Ga8Al2AsP3Sb6 (P1) by PBE+D3 (remark: doubtful: it includes the strain energy of another functional's geometry) → mixing energy relative to Ga4AlAs2Sb3 and Ga4AlP2Sb3 in the Cm structure -1.531 meV/atom